Simulation summary

| crystal | space group | case | functional | result | measured |
|---|---|---|---|---|---|
| hexagonal Al1 Lu1 Pd2 | P63/mmc, No. 194 | - | r2SCAN meta-GGA | heat of formation -0.94 eV atom⁻¹ | - |
| rhombohedral Cr1 O3 Sc1 | R3c, No. 161 | double counting: following, kelvin: 600 | PBEsol+DMFT at 600 K, paramagnetic | Eg (DMFT, paramagnetic) 2.6 eV; maximum persistent local magnetic moment along one axis in the paramagnetic state (DMFT) 2.9 μ_B; largest equal-time local moment ⟨m_z²⟩^(1/2) from dynamical mean-field theory (DMFT) 3.05 μ_B | - |
| orthorhombic Mo1 U2 | Fmmm, No. 69 | - | r2SCAN meta-GGA | average volume per atom 18.8 A^3/atom | - |
| hexagonal Ac2 Mg1 O6 Si1 | P63mc, No. 186 | - | r2SCAN meta-GGA | total magnetic moment per atom 0.00 μB per atom | - |
| orthorhombic Co2 Ge7 U3 | Cmmm, No. 65 | - | r2SCAN meta-GGA | average volume per atom 18.2 A^3/atom | - |
| orthorhombic N2 Na1 V1 | Pna21, No. 33 | - | the RPA on formation and cohesion (on r2SCAN's orbitals) | formation energy E_f at the RPA level -0.65 eV atom⁻¹ | - |
| orthorhombic Ag2 F7 Fe3 O2 | Ima2, No. 46 | - | r2SCAN+U | total magnetic moment per atom 0.00 μB per atom | - |
| Ba2InTaO6 | Fm-3m | - | r2SCAN meta-GGA | average volume per atom 14.3 A^3/atom | - |
| rhombohedral Al4 Ni5 Pt1 | R-3m, No. 166 | spin polarisation off | r2SCAN meta-GGA | bulk modulus K 189 GPa | - |
| trigonal Li1 N2 Ta1 | P3m1, No. 156 | - | r2SCAN meta-GGA | density ρ 8.05 g/cm3; energy above the lowest-energy combination of other phases 74 meV per atom; cohesive energy Ec 5.98 eV atom⁻¹ | - |
| tetragonal Ga1 Rh2 Zr6 | I4/mcm, No. 140 | spin polarisation off | r2SCAN meta-GGA | density ρ 7.66 g/cm3; cohesive energy Ec 5.87 eV atom⁻¹; DOS(EF) 0.732 per eV per atom | - |
| triclinic B6 Ga5 O18 Sc1 | P-1, No. 2 | - | G0W0 with the Bethe-Salpeter equation (from r2SCAN) | calculated G0W0+BSE optical gap 6.69 eV; calculated exciton binding energy included in the optical gap 0.63 eV | - |
| cubic B3 Br3 Cs1 | Fm-3m, No. 225 | - | DFT (PBE) | heat of formation -0.66 eV atom⁻¹ | - |
| Th3UO8 | R-3m | - | r2SCAN meta-GGA | maximum local magnetic moment 1.72 μ_B; volume magnetization μ0M 0.13 T; ferromagnetic stabilization energy relative to the lowest competing magnetic order 2 meV per magnetic atom | - |
| hexagonal Br5 Sb1 | P63/mmc, No. 194 | - | optB86b-vdW | heat of formation -0.30 eV atom⁻¹ | - |
| rhombohedral Li2 Ni3 O8 V1 | R3m, No. 160 | - | r2SCAN meta-GGA | average volume per atom 9.5 A^3/atom | - |
| hexagonal Co3 Fe3 Hf2 Si4 | P6/mmm, No. 191 | - | r2SCAN meta-GGA | heat of formation -0.51 eV atom⁻¹ | - |
| cubic F6 K2 Li1 Y1 | Fm-3m, No. 225 | - | r2SCAN meta-GGA | average volume per atom 14.7 A^3/atom | - |
| BaAgAs | P63/mmc | - | r2SCAN meta-GGA | bulk modulus K 50 GPa | - |
| TiNiB2 | Pnma | - | DFT (PBE) | heat of formation -0.72 eV atom⁻¹ | - |
| cubic Au3 Gd1 | Fm-3m, No. 225 | - | DFT (PBE) | maximum local magnetic moment 6.93 μ_B; volume magnetization μ0M 0.98 T; unsigned degree of spin polarisation at EF 1 %; ferromagnetic stabilization energy relative to the lowest competing magnetic order 1 meV per magnetic atom | - |
| tetragonal O4 Pu1 U1 | P4/mmm, No. 123 | - | r2SCAN meta-GGA | heat of formation -3.65 eV atom⁻¹ | - |
| tetragonal Ga6 La1 Pd1 | P4/mmm, No. 123 | - | r2SCAN meta-GGA | heat of formation -0.58 eV atom⁻¹ | - |
| Na5Cu2Ni3O10 | C2/m | - | r2SCAN+U | density ρ 4.85 g/cm3; energy above the lowest-energy combination of other phases 27 meV per atom | - |
| hexagonal B2 Co3 Mg1 | P6/mmm, No. 191 | - | r2SCAN meta-GGA | bulk modulus K 217 GPa | - |
| orthorhombic H1 Li2 N1 | Pnma, No. 62 | - | DFT (PBE) | heat of formation -0.50 eV atom⁻¹ | H1 Li2 N1 (cubic): formation enthalpy -221 kJ/mol (298 K) |
| rhombohedral Ag1 O3 Ta1 | R-3c, No. 167 | - | HSE06 hybrid DFT | calculated band gap Eg 3.48 eV | - |
| cubic F6 Rb1 Sb1 Tl2 | Fm-3m, No. 225 | - | HSE06 hybrid DFT | calculated Eg (direct) 3.28 eV | - |
| monoclinic Cu1 Mn1 O2 | C2/m, No. 12 | double counting: following, kelvin: 600 | PBEsol+DMFT at 600 K, paramagnetic | Eg (DMFT, paramagnetic) 1.5 eV; maximum persistent local magnetic moment along one axis in the paramagnetic state (DMFT) 3.9 μ_B; largest equal-time local moment ⟨m_z²⟩^(1/2) from dynamical mean-field theory (DMFT) 4.00 μ_B | - |
| TaRe2C2 | Cmcm | - | r2SCAN meta-GGA | density ρ 16.81 g/cm3; cohesive energy Ec 7.57 eV atom⁻¹; DOS(EF) 0.364 per eV per atom | - |
| tetragonal Li1 Si1 | I41/a, No. 88 | - | r2SCAN meta-GGA | calculated band gap Eg 0.00 eV | - |
| Sc2Ni6Be11 | R-3m | no spin | r2SCAN meta-GGA | density ρ 4.72 g/cm3; cohesive energy Ec 4.42 eV atom⁻¹; DOS(EF) 0.484 per eV per atom | - |